crystal	symmetry	system	functional	remark	work function [eV]
HfGe2	P6222	(0001) surface, 11.6 Å film	HSEsol	-	3.89
tetragonal Rh4Al	I4/m, #87	(110) surface plane, t_film = 8.4 Å	HISS	-	4.66
B2 neptunium monotelluride	-	(110) surface plane, t_film = 13.1 Å	DFT-PBEsol	-	3.33
hexagonal Mg4Pt2GaSi	P-6m2, #187	(11-20) surface plane, t_film = 10.8 Å	hybrid DFT (HSE06)	-	4.30
monoclinic Pd6Au2Ag	C2/m, #12	(100) surface plane, t_film = 8.4 Å	DFT-PBEsol	-	5.07
Y2Ir3Ga	P63/mmc	(10-10) surface, 14.2 Å film	HISS	-	3.39
GaSe	-	neutral Ga-on-Se antisite in a sheet, 36-atom cell	DFT (LDA)	doubtful	4.95
WMoGe4	-	(110)-oriented film, thickness ≈ 9 Å, Ti substituted for the outermost Mo	DFT-PBEsol	-	4.09